DFT results

compound & space group & case & theory & remark & result \\
\hline
KHO & P21/c & (010) surface, 7.9 Å film & DFT (PBEsol) & - & ionization energy 3.93 eV \\
Sr2Ag2PBi & P3m1 & - & PET-OMAD-S (machine-learned potential) & - & lowest optical phonon at the zone centre (negative if imaginary) 32.98 cm⁻¹ \\
Ba2ZnO3 & C2/c & sulfur substitutional on oxygen (site 3 of 4), 1 in 12 & MACE-MPA-0 (machine-learned potential) & - & substitution energy 1.74 eV \\
D022 TaAl3 & I4/mmm & - & vdW-DF3-opt1 & - & density of states within about 0.4 eV of the Fermi level 0.186 states/eV per atom \\
Ge5Si2C & Pm & Sb substituting for Ge (site 3 of 5), 1 in 20 & DFT (PBEsol) & - & substitution energy 0.31 eV \\
Ti2RuRh(110) slab & Fm-3m & 8.6 Å film & hybrid DFT (HSE06) & doubtful: it includes the strain energy of another functional's geometry & surface energy 2.05 J/m2 \\
ordered Hf2.5Ti2.5Ge3 & Amm2 & neutral oxygen in an interstitial position, 32-atom cell & TASK & - & density of states within about 0.4 eV of the Fermi level 0.475 states/eV per atom \\
Fe2Co2Ni & I4mm & - & PET-OMat-S (machine-learned potential) & - & shear modulus (Hill average) 50.81 GPa; Young's modulus (Hill average) 137.1 GPa; elastic constant C11 272.0 GPa; elastic constant C12 56.58 GPa; elastic constant C13 124.9 GPa; elastic constant C33 207.2 GPa \\
CaScSe2 & P4/nmm & neutral Se vacancy (next to 5 Ca and 1 Sc), 32-atom cell, from the pure elements & DFT (r2SCAN) & - & defect formation energy 4.73 eV \\
Mo2RuTe4(001) slab & P-1 & 14.1 Å film & hybrid DFT (HSE06) & - & calculated band gap 0.56 eV \\
Ti3TaRu2(110) slab & P4/mmm & 8.6 Å film & DFT (r2SCAN) & - & density of states within about 0.2 eV of the Fermi level 0.713 states/eV per atom \\
CaRhCoP2(100) slab & I-4m2 & 3.9 Å film & DFT (r2SCAN) & - & work function 3.90 eV \\
CoPdNi2Si4 & Pm & - & DFT (PBEsol) & - & energy of formation -0.60 eV/atom \\
LaMn2GeSi(100) slab & I4mm & 4.0 Å film & DFT (PBEsol) & - & mean distance to the nearest neighbour 2.501 Å; distance between the film's outermost nuclei 2.914 Å; shortest distance between two atoms 2.306 Å \\
ordered AlSb0.75P0.25 & P-43m & silicon substitutional on antimony, 1 in 24 & DFT (r2SCAN) & - & calculated widest gap near the Fermi level 1.173 eV; calculated gap between filled and empty levels 0.000 eV \\
Co4PdPt3 & Cm & - & PET-OMat-S (machine-learned potential) & - & bulk modulus 189 GPa \\
Ta3WSe8 & Cm & 2D sheet, 2 layers & rVV10 & - & work function 5.44 eV \\
CaPtGeSi2(100) slab & I4mm & 8.5 Å film & DFT (r2SCAN) & - & mean distance to the nearest neighbour 2.549 Å; distance between the film's outermost nuclei 6.725 Å; shortest distance between two atoms 2.307 Å \\
Ti2NbAl3 & Cmmm & indium substitutional on aluminum (next to 4 Al, 2 Nb and 6 Ti), 1 in 18 & DFT (r2SCAN) & - & lattice constant a 3.994 Å; lattice constant b 12.01 Å; lattice constant c 4.094 Å; mean distance from the doped site to its 12 nearest neighbours 2.900 Å; change in volume per atom 0.965 % \\
TiIn7As5Sb3 & Cm & far pair & DFT (r2SCAN) & - & net spin moment of the cell 1.997 μB; largest spin moment on one atom 0.872 μB \\
Sr2Rh4BiSb3 & C222 & arsenic substitutional on antimony (5-fold site), 1 in 9 & DFT (r2SCAN) & - & density of states within about 0.4 eV of the Fermi level 0.637 states/eV per atom \\
Ba2Sr3Al5Sn & P-6m2 & - & BEEF-vdW & - & density of states within about 0.4 eV of the Fermi level 0.399 states/eV per atom \\
Co3Cu2Al8(110) slab & Cmmm & 6.5 Å film & DFT (r2SCAN) & - & surface energy 1.56 J/m2 \\
Ca2PbBr6 & - & chlorine substitutional on bromine (next to 1 Ca and 2 Pb) in a sheet, 1 in 18 & HSEsol & - & calculated widest gap near the Fermi level 4.437 eV; calculated gap between filled and empty levels 4.437 eV \\